PBEsol on rescaled r²SCAN geometries gives a self-supporting film (orientation (110), thickness 1.05 nm) of RhAl (rhodium aluminide) (Pm3̄m, cubic) (5 atomic planes, ordered array of 8 O adatoms per nm² on the upper surface) (remark: not checked against measurements) an adsorption energy per O atom relative to ½ O₂ (negative = bound, no ZPE) of -3.05 eV. r²SCAN+rVV10 predicts that rock-salt MgO with 2 Sr for Mg in 16 formula units (one quasi-random cell, stress-free, space group Fmmm, pseudocubic axes a ≤ b ≤ c) (remark: not checked against measurements) has a unit-cell dimension a of 4.341 angstrom, a b of 4.341 angstrom, a c of 4.348 angstrom, a V per formula unit of 20.48 Å³ and a maximum deviation from 90° of the angles between lattice vectors of 0.5 °.